| Formula | Symmetry | Case | Functional | Remark | Result |
|---|---|---|---|---|---|
| TaNbWMo | F$\bar{4}$3m, no. 216 | - | MS1 | - | N(E) within ~0.2 eV of E$_F$ 0.595 states/eV per atom; average Fermi velocity 7.915 10⁵ m/s |
| Pt$_2$ZnGe$_2$ | P$\bar{3}$m1, no. 164 | - | TM | doubtful: the cell isn't fully relaxed | N(E) within ~0.2 eV of E$_F$ 0.411 states/eV per atom |
| W$_6$NiGa | Pm$\bar{3}$, no. 200 | - | BEEF-vdW | - | N(E) within ~0.2 eV of E$_F$ 0.582 states/eV per atom |
| PdNiPtSi$_2$ | Pmc2$_1$, no. 26 | under biaxial strain of -1.2% in the (100) plane | rMS-RPBEl | - | N(E) within ~0.2 eV of E$_F$ 0.139 states/eV per atom |
| NbPt$_2$S$_4$Se$_2$ | C2/m, no. 12 | at a pressure of 3 GPa | r2SCAN+D3(BJ) | - | N(E) within ~0.2 eV of E$_F$ 0.448 states/eV per atom |
| AuAlTi$_2$O$_6$ | P4/mmm, no. 123 | at a pressure of 6 GPa | OFR2 | doubtful: the average over energy may be far from the value at the Fermi level itself, and can even change the other way | N(E) within ~0.2 eV of E$_F$ 0.211 states/eV per atom |
| Co$_3$CuNi$_4$ | Cm, no. 8 | - | DFT-r2SCAN | - | N(E) within ~0.2 eV of E$_F$ 0.901 states/eV per atom; spin polarization near E$_F$ -69.20 %; maximum local spin moment 2.005 μ_B |
| PdNb$_2$S$_6$ | C2/m, no. 12 | under biaxial strain of -1.2% in the (010) plane | r2SCAN+D3(BJ) | - | N(E) within ~0.2 eV of E$_F$ 0.132 states/eV per atom; strain energy E$_s$ 2.318 meV atom⁻¹; mean in-plane stress σ$_∥$ (positive = tensile) -1.654 GPa |
| Mo2CrNbN4 | P-3m1 | - | DFT-PBEsol | - | N(E) within ~0.2 eV of E$_F$ 0.438 states/eV per atom; polycrystalline shear modulus in the Voigt-Reuss-Hill approximation 232.4 GPa; Young's modulus (Voigt–Reuss–Hill average) 574.8 GPa; second-order elastic constant C$_{11}$ 630.3 GPa; second-order elastic constant C$_{12}$ 214.4 GPa; second-order elastic constant C$_{13}$ 199.1 GPa |
| MoP$_2$ | C2/m, no. 12 | -1.2% uniaxial strain parallel to [001] | rev-vdW-DF2 | - | N(E) within ~0.2 eV of E$_F$ 0.270 states/eV per atom |
| Cu3Au-type Pt$_3$Sn | - | -2% uniaxial strain parallel to [111] | DFT-HSE06 | - | N(E) within ~0.2 eV of E$_F$ 0.218 states/eV per atom; average Fermi velocity 3.834 10⁵ m/s; strain energy E$_s$ 5.033 meV atom⁻¹; tension-positive uniaxial stress -4.964 GPa |
| La$_4$As$_2$SbBi | P2/m, no. 10 | +2.4% uniaxial strain parallel to [100] | AM05 | - | N(E) within ~0.2 eV of E$_F$ 0.147 states/eV per atom |
| L21 FeCo$_2$Ga | - | - | DFT (LDA) | - | N(E) within ~0.2 eV of E$_F$ 0.363 states/eV per atom; average Fermi velocity 4.967 10⁵ m/s; spin polarization near E$_F$ 26.44 %; maximum local spin moment 2.652 μ_B |
| MoFeIr2 | P4/mmm | - | mTASK | - | N(E) within ~0.2 eV of E$_F$ 0.569 states/eV per atom; average Fermi velocity 4.657 10⁵ m/s |
| RuB | P$\bar{6}$m2, no. 187 | at a pressure of 1.5 GPa | HSE12s | - | N(E) within ~0.2 eV of E$_F$ 0.197 states/eV per atom; average Fermi velocity 9.274 10⁵ m/s |
| Nb$_3$B$_4$ | Immm, no. 71 | - | vdW-DF | - | N(E) within ~0.2 eV of E$_F$ 0.314 states/eV per atom |
| Ti$_2$ZrSe$_5$Te | P3m1, no. 156 | under biaxial strain of -3% in the (0001) plane | rev-vdW-DF2 | - | N(E) within ~0.2 eV of E$_F$ 0.355 states/eV per atom; strain energy E$_s$ 16.82 meV atom⁻¹; mean in-plane stress σ$_∥$ (positive = tensile) -3.965 GPa |
| Ni$_6$CuGe | P$\bar{6}$m2, no. 187 | - | N12 | - | N(E) within ~0.2 eV of E$_F$ 1.256 states/eV per atom; spin polarization near E$_F$ -35.20 %; maximum local spin moment 0.197 μ_B |
| YFeIn | C2/m, no. 12 | at a pressure of 8 GPa | DFT-PBEsol | - | N(E) within ~0.2 eV of E$_F$ 0.721 states/eV per atom; spin polarization near E$_F$ 20.61 %; maximum local spin moment 0.524 μ_B |
| Sn$_2$MnTe$_4$ | R$\bar{3}$m, no. 166 | - | r2SCAN+rVV10 | - | N(E) within ~0.2 eV of E$_F$ 0.400 states/eV per atom; spin polarization near E$_F$ 32.02 %; maximum local spin moment 4.106 μ_B |
| Y4Ni2ZnGa | R-3m | - | r2SCAN+rVV10 | - | N(E) within ~0.2 eV of E$_F$ 0.615 states/eV per atom |
| IrMn$_8$ | I4/mmm, no. 139 | keeping the IrNi$_8$ lattice | DFT (LDA) | - | N(E) within ~0.2 eV of E$_F$ 1.505 states/eV per atom |
| Cu2Ge | Fm-3m | - | r2SCAN+rVV10 | - | N(E) within ~0.2 eV of E$_F$ 0.368 states/eV per atom; average Fermi velocity 10.78 10⁵ m/s |
| Mn3Ag4In | I4/mmm | on the lattice of Mn3Pd4In | DFT-PBEsol | - | N(E) within ~0.2 eV of E$_F$ 0.638 states/eV per atom; spin polarization near E$_F$ -47.55 %; maximum local spin moment 3.622 μ_B |